Simulation summary

1. monoclinic SrBi2O4 [C2/m, monoclinic]: HISS calculated band gap 3.14 eV